{"formula": "Sr2SnO4", "sg": "P42/ncm", "xc": "HSE", "static dielectric constant": 14.7}
{"formula": "lithium zinc germanate (Li₂ZnGeO₄)", "sg": "Pc, No. 7", "xc": "r²SCAN", "static dielectric constant": 6.6}
{"formula": "Y3Ga5O12", "sg": "Ia-3d", "xc": "r²SCAN", "static dielectric constant": 12.5, "expt.": "static permittivity = 11.56 (ceramic, sintered at 1500 C)"}
{"formula": "Br4 K1 Tl1", "sg": "Pnna, No. 52", "xc": "r²SCANh", "static dielectric constant": 6.5}